Q: What does rev-vdW-DF2 give for Ga6S6Te2Se [C2/m, no. 12] (remark: doubtful: the cell and its end members may not have kept one structure)?
A: The energy of mixing from Ga2S2Te and Ga2S2Se in the R-3m structure is 8.592 meV/atom.

Task: estimate the DFT-PBEsol result for Ti2RuAu [P4/mmm, no. 123].
Answer: density of states within about 0.4 eV of the Fermi level 0.956 states/eV per atom

Q: What does hybrid DFT (HSE06) give for the (100) surface of Nb4Pt [Fmmm] (5.2 Å film) (remark: doubtful: it includes the strain energy of another functional's geometry)?
A: The surface energy is 2.52 J/m².

Task: estimate the PET-MAD-S 1.6 (machine-learned potential) result for a two-dimensional (2D) nanosheet of Ge8SeS3Te4 (remark: doubtful: it relaxed to a cell whose proportions differ from the given one's by over 8%).
Answer: energy of mixing from Ge2SeTe and Ge2STe as such sheets -0.230 meV/atom

Task: estimate the DFT-PBEsol result for a Si atom occupying a Ga lattice site (SiGa) (site 1 of 5) in InGa5PSb5 [P3m1, no. 156] (1-in-20 replacement).
Answer: substitution energy 1.00 eV

Task: estimate the r²SCAN+D3(BJ)-ATM result for neutral antisite Sr on the Ba sublattice (SrBa) in Ba2SrNBi [P4/mmm, no. 123] (30-site supercell).
Answer: theoretical gap between filled and empty levels 0.048 eV

Task: estimate the DFT (r2SCAN) result for a (1 1 0)-oriented surface of RuSn4 [Ccce, no. 68] (slab thickness = 11.0 Å).
Answer: surface energy 0.79 J/m²

Q: What does PET-OMAD-S (machine-learned potential) give for AuAgBiSe3 [P21/m, no. 11]?
A: The volume is 23.4 Å³ per atom.

Q: What does HISS give for an Au atom occupying a Cu lattice site (AuCu) in MgPdCuO4 [Imma, no. 74] (1-in-4 replacement) (remark: doubtful: the moment doesn't fit the electron count, so bands are partly filled on this k-mesh)?
A: The theoretical widest gap near the Fermi level is 2.552 eV, the theoretical gap between filled and empty levels is 0.000 eV, the net spin moment of the cell is 2.5 μB and the largest spin moment on one atom is 0.802 μB.

Q: What does PET-MAD-S 1.6 (machine-learned potential) give for a (1 1 0)-oriented surface of BaZnP [C2/m, no. 12] (slab thickness = 11.7 Å)?
A: The surface energy is 0.84 J/m².

Task: estimate the hybrid DFT (HSE06) result for a (1 0 1)-oriented surface of La3Cr2N6 [I4/mmm, no. 139] (slab thickness = 11.2 Å) (remark: doubtful).
Answer: net magnetic moment 0.27 μB per atom

Q: What does DFT-PBEsol give for a (1 0 1)-oriented surface of K3OBr [P4/mbm, no. 127] (slab thickness = 10.6 Å)?
A: The surface energy is 0.31 J/m².

Q: What does HSE06+D3(BJ) give for a Br atom occupying a Te lattice site (BrTe) in ZrTe2 [C2/m, no. 12] (1-in-24 replacement)?
A: The density of states within about 0.4 eV of the Fermi level is 0.221 states/eV per atom.

Task: estimate the DFT (LDA) result for Ta2MoOs [Fm-3m, no. 225].
Answer: theoretical band gap 0.00 eV

Q: What does MGGAC give for CaRu2As2 [I4/mmm]?
A: The density of states within about 0.2 eV of the Fermi level is 0.274 states/eV per atom.

Q: What does MS1 give for a (0 1 0)-oriented surface of GaAlNSb [Cc, no. 9] (slab thickness = 11.2 Å)?
A: The ionization potential is 4.56 eV.

Task: estimate the DFT (r2SCAN) result for a neutral Rh-on-In antisite in Ti3IrRhIn3 [P-6] (24-atom cell).
Answer: mean outward shift of the defect site's first shell of neighbours -0.080 Å and largest shift of a host atom 0.160 Å

Q: What does DFT (r2SCAN) give for the (001) surface of Sr3SeTe2 [Immm] (20.6 Å film)?
A: The surface energy is 0.61 J/m².

Task: estimate the SOGGA result for paramontroseite VO2 [Pnma, no. 62].
Answer: density of states within about 0.4 eV of the Fermi level 0.520 states/eV per atom, spin polarisation near the Fermi level 88.23 % and largest spin moment on one atom 1.022 μB

Task: estimate the DFT (r2SCAN) result for a (100)-oriented film of ScPd2Cu (film thickness ca. 10 Å, Miller indices {110} in the underlying tetragonal lattice, Mn substitution at the outermost Cu positions).
Answer: density of states within about 0.2 eV of the Fermi level 0.542 states/eV per atom, spin polarisation near the Fermi level -14.21 % and largest spin moment on one atom 4.467 μB

Task: estimate the DFT (r2SCAN) result for a P atom occupying an O lattice site (PO) (site 1 of 3) in n = 2 Ruddlesden–Popper Sr3Ti2O7 (1-in-28 replacement).
Answer: substitution energy 7.99 eV

Task: estimate the r²SCAN+SOC result for a neutral B interstitial (B_{i}) in Y6BiSe5 [C2/m, no. 12] (36-site supercell).
Answer: density of states within about 0.4 eV of the Fermi level 0.409 states/eV per atom

Task: estimate the SCAN+rVV10 result for a (0 0 1)-oriented surface of V3Ni2 [I4/mmm, no. 139] (slab thickness = 9.5 Å).
Answer: density of states within about 0.2 eV of the Fermi level 1.258 states/eV per atom

Q: What does hybrid DFT (HSE06) give for a (1 1 0)-oriented surface of Ca4YSe5 [I4/mmm, no. 139] (slab thickness = 11.6 Å) (remark: doubtful: it includes the strain energy of another functional's geometry)?
A: The surface energy is 0.42 J/m².

Q: What does r²SCAN+rVV10 give for a (0 0 1)-oriented surface of FeZn2 [Cmcm, no. 63] (slab thickness = 4.2 Å)?
A: The net magnetic moment is 0.98 μB per atom.

Task: estimate the hybrid DFT (HSE06) result for the (10-10) surface of Pt2NiAl4 [R-3m] (4.8 Å film).
Answer: theoretical band gap 0.00 eV

Q: What does DFT-PBEsol give for a neutral Mg-on-Ag antisite in Mg4Ag3 [R-3] (28-atom cell) (remark: doubtful)?
A: The density of states within about 0.4 eV of the Fermi level is 0.322 states/eV per atom.

Q: What does hybrid DFT (HSE06) give for a neutral H interstitial in La2Ir4Sn3Ge [P-4m2] (30-atom cell)?
A: The density of states within about 0.4 eV of the Fermi level is 0.379 states/eV per atom.

Q: What does DFT (r2SCAN) give for a (1 0 0)-oriented surface of TiAl5 [Cmmm, no. 65] (slab thickness = 7.9 Å)?
A: The mean distance to the nearest neighbour is 2.764 Å, the distance between the film's outermost nuclei is 6.186 Å and the shortest distance between two atoms is 2.678 Å.

Task: estimate the DFT-PBEsol result for a Rh atom occupying a Ga lattice site (RhGa) in InGaZnO4 [R3m, no. 160] (1-in-4 replacement).
Answer: net spin moment of the cell 2 μB and largest spin moment on one atom 1.149 μB

Q: What does hybrid DFT (HSE06) give for an In atom occupying a Cd lattice site (InCd) (site 2 of 4) in Cd4S3Te [Pm, no. 6] (1-in-16 replacement) (remark: doubtful: it includes the strain energy of another functional's geometry)?
A: The substitution energy is 1.17 eV.

Task: estimate the PET-MAD-S 1.6 (machine-learned potential) result for TaNbSi [Fmmm].
Answer: bulk modulus 172 GPa